First-principles data

At the DFT (LDA) level, ZrHfN2 (space group P-6m2) shows a volume of 11.3 Å³/atom.